Simulation summary

| Formula | Symmetry | Theory | Mean atomic volume [Å³/atom] |
|---|---|---|---|
| BaSrTiNbO₆ | F4̄3m | MACE-MPA-0 (machine-learned potential) | 13.4 |
| Ta₂TiGe₂Si₄ | C222 | optB88-vdW | 15.4 |
| Cd₈SeS₃Te₄ | P3m1 | Stillinger-Weber (force field) | 29.5 |
| GeSi₃ | R3m | GGA-PBEsol | 20.6 |
| HfSnO4 | C2/m | MACE-MPA-0 (machine-learned potential) | 14.2 |
| Cd₂Zn₃S₃Se₂ | R3m | PET-OMat-S (machine-learned potential) | 23.9 |
| Pt₄AlTlP₃I₃ | P3m1 | GGA-PBEsol | 21.4 |
| K₂TaBiO₆ | Fm3̄m | r²SCAN | 13.6 |